Li2GeO3(110) [Cmc21, no. 36] (thickness t = 9.5 Å) was studied in SevenNet-l3i5 (machine-learned potential), where its surface energy per unit area equals 0.87 J/m^2.
RuIr(11-20) [P-6m2, no. 187] (thickness t = 8.1 Å) was studied in DFT-PBE, where its work function φ equals 4.79 eV.